First-principles data

the gas-phase reaction PH2(NHtBu) → PH + tBuNH2 by transition-state theory on ωB97M(2)//PBE0-D3(BJ) (remark: not checked against measurements; the products need a change of spin) => log10 of the high-pressure-limit rate constant in s⁻¹ at 200 °C -12.3, log10 of the high-pressure-limit rate constant in s⁻¹ at 300 °C -7.8, log10 of the high-pressure-limit rate constant in s⁻¹ at 400 °C -4.7
gaseous TiClBr⁻, quartet, anion of: bromochlorotitanium by PBE0-D3(BJ)//ωB97X-D3(BJ) (remark: a ground state's spin is unsure; the ion may have a lower form) => E_elec(S = 1/2) − E_elec(S = 3/2) 0.20 eV
gas-phase reaction SbCl2(NHtBu) → SbCl2 + NHtBu by PBE0-D3(BJ) (remark: not checked against measurements) => bond dissociation enthalpy (BDE) at 298 K 255.9 kJ/mol, entropy change of the reaction at 298 K and 1 bar 189 J/(mol K)
α-cristobalite SiO₂(101) surface with 2.4 OSi(CH3)3 and 2.4 OH groups per nm², O atom (in a molecule with no bond to the surface; bonded to C; accepting an H bond from O) of intact adsorbed HCOOH, adsorbate coverage of 0.61 per nm² by r²SCAN+rVV10 (remark: one of several forms of this termination; at best metastable, as a reacted form is lower) => r(O-C) 1.21 angstrom, r(H···A) as hydrogen-bond acceptor from O–H 1.70 angstrom, height above the topmost non-hydrogen atom of the adsorbate-free surface -1.9 angstrom
a-InGaZnO (In:Ga:Zn = 2:3:1) with one O atom replaced by N, averaged over sites by HSE06 (relaxed in HSE06) (remark: a learned potential made the glass; not checked against measurements, and a related check on crystals missed) => effective correlation energy U -0.30 eV
wurtzite AlN, silicon replacing nitrogen (Si_N), q = +2, S = 3/2, approximately C_3v symmetry by r²SCAN on HSE06 geometries => sum of Al atomic spin populations 0.61 electrons, sum of N atomic spin populations 0.97 electrons, sum of Si atomic spin populations 1.42 electrons
amorphous In-Ga-Zn-O (In:Ga:Zn = 5:1:3), O atom (bonded to 2 In and 2 Zn; 2.63 Å from the defect) at an O vacancy (charge 0; the missing O was bonded to 4 In; nearest metals In at 1.7 Å, In at 1.9 Å, In at 2.1 Å, In at 2.6 Å and Zn at 3.2 Å) by HSE06 on r²SCAN geometries (remark: such values missed their lab check; a learned potential made the glass; it may ionize in a larger cell) => C_Q (e²qQ/h) of ¹⁷O 1.46 MHz
Heusler MgNi₂In (Fm3̄m), structure optimized with r2SCAN by r²SCAN with spin–orbit coupling => average Fermi velocity 6.62 ×10⁵ m/s
monoclinic CuAl (C2/m), copper-on-aluminum-site plus aluminum monovacancy pair, unit cell angle β = 125° by PBEsol + transition-state theory with r²SCAN vibrations (remark: the same calculation in r2SCAN missed its lab check on diffusion in compounds; its lowest form is Cu vacancy plus 2 × Cu on Al's site; a lower path may exist) => log10(D_defect,b / cm² s⁻¹) at 300 °C -12.6
gaseous YH2⁻, singlet, anion of: yttrium dihydride by ωB97X-D3(BJ) => harmonic frequency ω_1 (of 3 modes, lowest first) 344 cm⁻¹, harmonic frequency ω_2 (of 3 modes, lowest first) 1242 cm⁻¹, harmonic frequency ω_3 (of 3 modes, lowest first) 1320 cm⁻¹
gaseous NHCl, name: chlorohydridonitrogen by ωB97M-V//ωB97X-D3(BJ) => anion relaxation energy (E_relaxed − E_neutral geometry) -0.17 eV
pair of neutral K and Xe atoms in vacuum, putative electronic ground state by scalar-relativistic r²SCAN => HOMO level at 1.2 Å separation -2.77 eV, HOMO level at 1.3 Å separation -2.89 eV, HOMO level at 1.4 Å separation -2.31 eV, HOMO level at 1.5 Å separation -2.50 eV, HOMO level at 1.6 Å separation -2.55 eV, HOMO level at 1.8 Å separation -2.48 eV